DFT results

CGaTa2 MAX phase (P6_3/mmc, #194) / r²SCAN, Reuss's bound at 300 K / r2SCAN Reuss-averaged bulk modulus at 300 K 202.1 GPa
Cu4O9P2 (Pnma, #62) / r²SCAN+U / ΔHf -1.64 eV/atom
Bi2OS2 (C2/m, #12) / r²SCAN+rVV10 / rigidity modulus 17 GPa / E 44 GPa
potassium aluminum antimonide (KAlSb4) (Pnma, #62) / r²SCAN+rVV10 / largest principal value of the r2SCAN BTE lattice thermal conductivity tensor at 300 K 3.30 W/(m·K) / ΔκL/κL from natural to isotopically pure composition (r2SCAN+vdW, 300 K) 1.38 %
zirconium telluride (ZrTe4) (P4/mcc, #124) / r2SCAN (remark: metallic, and in good metals electrons carry most of the heat) / electronic thermal conductivity from the Wiedemann–Franz law at 300 K 8.10 W/(m·K) / Debye-averaged speed of sound 2.11 km/s / fastest elastic wave speed in any crystal direction 3.51 km/s / minimum acoustic velocity v_min over all propagation directions 1.58 km/s / acoustic impedance Z (polycrystal) 19.2 MRayl / Cahill minimum thermal conductivity κ_min at 300 K 0.37 W/(m·K)
rock salt CdS (Fm-3m, #225), temperature: 600, bands: hse06, carriers: holes, doping: 21 / r²SCAN's bands fitted to HSE06's (with spin-orbit coupling) / HSE06+SOC band gap of the bands used 1.23 eV
nickel silicide (Ni2Si) (I4/mmm, #139) / r2SCAN / ρ 6.63 g/cm³ / decomposition energy (negative if stable) 145 meV per atom / cohesive energy per atom 5.04 eV/atom / DOS(EF) 0.39 per eV per atom [experiment: Ni2Si (Pnma): density 7.2 g/cm³ (290 K)]
Li4V7O12 (P-1) / r²SCAN+U / rigidity modulus 83 GPa / E 205 GPa